Calculated properties

## AlZr4N3 (P63/mmc), (10-10) surface
r2SCAN meta-GGA results
remark: on (10−10), O next to Zr, H to Al and Zr
final-state energy for H₂O dissociation onto adjacent sites (r2SCAN): -2.07 eV

## Ta₃Nb (Fm3̄m), (110) face
r2SCAN meta-GGA results
remark: on (110), O next to Nb and Ta, H to Ta
final-state energy for H₂O dissociation onto adjacent sites (r2SCAN): -3.27 eV

## Sc₆Zr₂N (C2/c), (010) face
r2SCAN meta-GGA results
remark: on (010), O next to Sc, H to Sc and Zr
final-state energy for H₂O dissociation onto adjacent sites (r2SCAN): -3.69 eV

## Sr₂NiRh₃ (R3̄m), (011̄2) face
r2SCAN meta-GGA results
remark: on (01−12), O next to Sr, H to Rh
final-state energy for H₂O dissociation onto adjacent sites (r2SCAN): -2.62 eV

## Sc₂ZrN₃ (Immm), (103) face
r2SCAN meta-GGA results
remark: on (103), O next to Zr, H to N
final-state energy for H₂O dissociation onto adjacent sites (r2SCAN): -1.17 eV

## Zr3N (R-3c), (11-23) surface
r2SCAN meta-GGA results
remark: on (11−23), next to Zr
final-state energy for H₂O dissociation onto adjacent sites (r2SCAN): -3.42 eV

## W₄Mo (I4/m), (310) face
r2SCAN meta-GGA results
remark: on (310), next to Mo and W
final-state energy for H₂O dissociation onto adjacent sites (r2SCAN): -1.93 eV

## Ir₂VSn (I4/mmm), (112) face
r2SCAN meta-GGA results
remark: on (112), O next to V, H to Ir
final-state energy for H₂O dissociation onto adjacent sites (r2SCAN): -0.95 eV

## MnRuAs₂ (Pmn2₁), (011) face
r2SCAN meta-GGA results
remark: on the first side of (011), next to Mn
final-state energy for H₂O dissociation onto adjacent sites (r2SCAN): -0.05 eV

## Pd₁₂Cu₆Ga (R3̄), (0001) face
r2SCAN meta-GGA results
remark: on (0001), O next to Cu and Pd, H to Pd
final-state energy for H₂O dissociation onto adjacent sites (r2SCAN): -0.40 eV

## Pd₁₂PtCu₆ (R3̄), (0001) face
r2SCAN meta-GGA results
remark: on (0001), next to Cu and Pd
final-state energy for H₂O dissociation onto adjacent sites (r2SCAN): -0.46 eV

## Sc2CoIn (P4/mmm), (001) surface
r2SCAN meta-GGA results
remark: on the Sc side of (001), O next to Sc, H to Co and Sc
final-state energy for H₂O dissociation onto adjacent sites (r2SCAN): -3.02 eV

## ScZrN₂ (R3̄m), (101̄4) face
r2SCAN meta-GGA results
remark: on (10−14), O next to Zr, H to N
final-state energy for H₂O dissociation onto adjacent sites (r2SCAN): -0.99 eV

## YZr₄N₄ (I4/m), (310) face
r2SCAN meta-GGA results
remark: on (310), O next to Y and Zr, H to N
final-state energy for H₂O dissociation onto adjacent sites (r2SCAN): -1.39 eV

## Mg₂RhIn₅ (P4/mmm), (110) face
r2SCAN meta-GGA results
remark: on (110), O next to In and Mg, H to Rh
final-state energy for H₂O dissociation onto adjacent sites (r2SCAN): -1.75 eV

## Ti4VC5 (I4/mmm), (001) surface
r2SCAN meta-GGA results
remark: on the first side of (001), O next to Ti, H to C
final-state energy for H₂O dissociation onto adjacent sites (r2SCAN): -0.39 eV

## YFe2Ge2 (I4/mmm), (001) surface
r2SCAN meta-GGA results
remark: on the Y side of (001), next to Y
final-state energy for H₂O dissociation onto adjacent sites (r2SCAN): -2.10 eV

## TbPt2In (P63/mmc), (11-20) surface
r2SCAN meta-GGA results
remark: on (11−20), O next to In and Tb, H to Pt and Tb
final-state energy for H₂O dissociation onto adjacent sites (r2SCAN): -2.05 eV

## TmFe₂Al (P6₃/mmc), (0001) face
r2SCAN meta-GGA results
remark: on (0001), O next to Al and Tm, H to Fe
final-state energy for H₂O dissociation onto adjacent sites (r2SCAN): -2.84 eV

## BaPdIn₂Sn (I4mm), (001) face
r2SCAN meta-GGA results
remark: on the Ba side of (001), O next to Ba, H to Sn
final-state energy for H₂O dissociation onto adjacent sites (r2SCAN): -0.80 eV

## Ac₅SnTe₄ (I4/m), (001) face
r2SCAN meta-GGA results
remark: on (001), next to Ac
final-state energy for H₂O dissociation onto adjacent sites (r2SCAN): -1.47 eV

## TiMnB₃ (Cmcm), (010) face
r2SCAN meta-GGA results
remark: on (010), next to Mn
final-state energy for H₂O dissociation onto adjacent sites (r2SCAN): -0.77 eV

## Ti₄C₃N (Pm3̄m), (100) face
r2SCAN meta-GGA results
remark: on the Ti2CN side of (100), O next to Ti, H to C
final-state energy for H₂O dissociation onto adjacent sites (r2SCAN): -0.67 eV

## MgZr3N4 (I4/mmm), (100) surface
r2SCAN meta-GGA results
remark: on (100), O next to Zr, H to N
final-state energy for H₂O dissociation onto adjacent sites (r2SCAN): -1.17 eV

## LaCoGe2 (Cmcm), (131) surface
r2SCAN meta-GGA results
remark: on (131), O next to La, H to Ge
final-state energy for H₂O dissociation onto adjacent sites (r2SCAN): -1.18 eV

## Ti₂TaMo₂ (R3̄m), (112̄0) face
r2SCAN meta-GGA results
remark: on (11−20), O next to Ta and Ti, H to Mo, Ta and Ti
final-state energy for H₂O dissociation onto adjacent sites (r2SCAN): -3.52 eV

## Ag₈CdAl₂ (C2/m), (511̄) face
r2SCAN meta-GGA results
remark: on (51−1), O next to Al, H to Ag and Al
final-state energy for H₂O dissociation onto adjacent sites (r2SCAN): -0.56 eV

## Sc₂Zr₂N₃ (C2/m), (311̄) face
r2SCAN meta-GGA results
remark: on (31−1), next to Sc and Zr
final-state energy for H₂O dissociation onto adjacent sites (r2SCAN): -2.64 eV

## L21 Co₂FeGe, (110) face
r2SCAN meta-GGA results
remark: on (110), next to Co and Fe
final-state energy for H₂O dissociation onto adjacent sites (r2SCAN): -0.82 eV

## Pr3Pd4Ge4 (Immm), (121) surface
r2SCAN meta-GGA results
remark: on (121), O next to Pr, H to Ge
final-state energy for H₂O dissociation onto adjacent sites (r2SCAN): -1.16 eV

## Sc₆CoRu₅ (Immm), (011) face
r2SCAN meta-GGA results
remark: on (011), O next to Sc, H to Co and Ru
final-state energy for H₂O dissociation onto adjacent sites (r2SCAN): -2.80 eV

## MAX-phase Zr₂InN, (101̄0) face
r2SCAN meta-GGA results
remark: on (10−10), next to Zr
final-state energy for H₂O dissociation onto adjacent sites (r2SCAN): -2.05 eV